Calculated properties

InGaAl2Sb4 (P-4m2)
functional: PBE+rVV10L
remark: doubtful: it includes the strain energy of another functional's geometry
formation energy: -0.10 eV per atom

TiW (Cmmm), (100) surface, 6.3 Å film
functional: r2SCAN+SOC
remark: doubtful: it includes the strain energy of another functional's geometry
surface energy: 2.91 J/m²

CdHg2SeTe2 (P3m1), (11-20) surface, 4.6 Å film
functional: r2SCAN meta-GGA
ionization potential: 5.43 eV

MgAl7 (R-3m), (11-20) surface, 4.3 Å film
functional: GGA-PBEsol
work function: 4.09 eV

trigonal TiSiC₂ (P3m1, no. 156), (11-20)-oriented surface, 6.4 Å film
functional: GGA-PBE
surface energy: 1.93 J/m²

Hf2Zr2Se3S5, sheet
functional: r2SCAN meta-GGA
electron affinity: 5.22 eV

monoclinic AlPb (C2/m, no. 12)
functional: BLYP
calculated band gap: 0.00 eV

orthorhombic PbCdSe₂ (Pmn2₁, no. 31)
functional: r2SCAN meta-GGA
remark: doubtful: it includes the strain energy of another functional's geometry
formation energy: -0.62 eV per atom